DFT results

crystal; space group; case; theory; remark; result
SrSb4O6Br2; I4/mmm; +1.5% biaxial strain in the (001) plane; vdW-DF3-opt1; -; "strain energy 4.255 meV atom⁻¹; avg. in-plane stress (+ = tension) 2.643 GPa"
W2Co3Ni3; R32; +0.75% biaxial strain in the (0001) plane; MACE-MPA-0 (machine-learned potential); -; "strain energy 1.566 meV atom⁻¹; avg. in-plane stress (+ = tension) 2.778 GPa"
epsilon-InSe; -; uniaxial ε_[11-20] = +3.6%, ε_⊥ = 0; r2SCAN+D3(BJ); -; "strain energy 7.731 meV atom⁻¹; σ (uniaxial, tension positive) 2.288 GPa"
1T-PtS2; -; strained +6.75% in shear between [11-20] and [0001]; r2SCAN+D3(BJ); -; "strain energy 6.976 meV atom⁻¹; shearing stress (τ) 1.766 GPa"
hexagonal MnGa2Al6; P-62m, no. 189; +1% axial strain in the [0001] direction; MACE-MPA-0 (machine-learned potential); -; "strain energy 0.214 meV atom⁻¹; σ (uniaxial, tension positive) 0.430 GPa"
YNiSb; F-43m; -0.8% biaxial strain in the (001) plane; DFT-LDA; -; "strain energy 2.096 meV atom⁻¹; avg. in-plane stress (+ = tension) -2.065 GPa"
trigonal In3Ag2Co2Sb3; P3m1, no. 156; -3.6% axial strain in the [1-100] direction; rev-vdW-DF2; doubtful; strain energy 4.471 meV atom⁻¹
trigonal TlSnSbBr6; P312, no. 149; (0001) plane strained biaxially by -3.6%; DFT (PBEsol); -; "strain energy 6.292 meV atom⁻¹; avg. in-plane stress (+ = tension) -0.724 GPa"
tetragonal ordered Cd0.4Zn0.6Se; I-4m2, no. 119; +3.6% (001) biaxial strain, out-of-plane dimension fixed; Stillinger-Weber (force field); -; "strain energy 27.75 meV atom⁻¹; avg. in-plane stress (+ = tension) 4.724 GPa"
orthorhombic Ti2PtAl3; Cmmm, no. 65; strained +3% in shear between [100] and [010]; EAM (force field); doubtful: it relaxed to a cell whose proportions differ from the given one's by over 8%; "strain energy 1.659 meV atom⁻¹; shearing stress (τ) 1.071 GPa"
cubic K2SnCl6; -; +2% (001) biaxial strain, out-of-plane dimension fixed; DFT-LDA; -; "strain energy 3.012 meV atom⁻¹; avg. in-plane stress (+ = tension) 0.893 GPa"
monoclinic Hf2ZrO; Cc, no. 9; +1% (001) biaxial strain, out-of-plane dimension fixed; MACE-MPA-0 (machine-learned potential); -; "strain energy 3.986 meV atom⁻¹; avg. in-plane stress (+ = tension) 3.569 GPa"
rhombohedral CaSnO3; R-3, no. 148; strained +2.25% in shear between [0001] and [1-100]; DFT (PBEsol); -; "strain energy 1.199 meV atom⁻¹; shearing stress (τ) 1.255 GPa"
Sn5S2SeTe2; R-3m; +1.6% biaxial strain in the (0001) plane; optPBE-vdW; -; "strain energy 3.149 meV atom⁻¹; avg. in-plane stress (+ = tension) 1.086 GPa"
orthorhombic Sc3InAl2N6; Amm2, no. 38; -1.2% axial strain in the [010] direction; PET-OMAD-S (machine-learned potential); -; "strain energy 1.350 meV atom⁻¹; σ (uniaxial, tension positive) -3.583 GPa"
InSiTe3; -; 2D sheet, biaxial in-plane strain ε = +3%; PET-OMat-S (machine-learned potential); -; "strain energy 13.79 meV atom⁻¹; average in-plane stress (tensile positive) 1.558 N/m"
monoclinic ordered In0.6Al0.4As0.4Sb0.6; Cm, no. 8; (001) plane strained biaxially by -1%; DFT (PBEsol); -; "strain energy 1.625 meV atom⁻¹; avg. in-plane stress (+ = tension) -0.878 GPa"
coesite (SiO2); C2/c, no. 15; (010) plane strained biaxially by -0.8%; DFT (PBEsol); -; "strain energy 1.263 meV atom⁻¹; avg. in-plane stress (+ = tension) -1.796 GPa"
monoclinic Zr2NiS4; Cm, no. 8; uniaxial ε_[010] = -4.5%, ε_⊥ = 0; r2SCAN meta-GGA; -; "strain energy 24.05 meV atom⁻¹; σ (uniaxial, tension positive) -9.029 GPa"
orthorhombic Ni2Si; -; (100) plane strained biaxially by -0.75%; PET-MAD-S 1.6 (machine-learned potential); -; "strain energy 1.305 meV atom⁻¹; avg. in-plane stress (+ = tension) -2.659 GPa"
CdTe; -; strained +4.5% in shear between [001] and [110]; MS0; -; "strain energy 4.633 meV atom⁻¹; shearing stress (τ) 0.955 GPa"
ScCuPb; P-62m; -1.6% biaxial strain in the (10-10) plane; PET-MAD-S 1.6 (machine-learned potential); -; "strain energy 4.693 meV atom⁻¹; avg. in-plane stress (+ = tension) -2.253 GPa"
ZrTe5; Cmcm; +1.5% uniaxial strain along [001]; r2SCAN+D3(BJ); -; "strain energy 1.417 meV atom⁻¹; σ (uniaxial, tension positive) 0.863 GPa"
trigonal NiCuAl4; P3m1, no. 156; -3% (10-10) biaxial strain, out-of-plane dimension fixed; DFT (PBEsol); doubtful; strain energy 23.45 meV atom⁻¹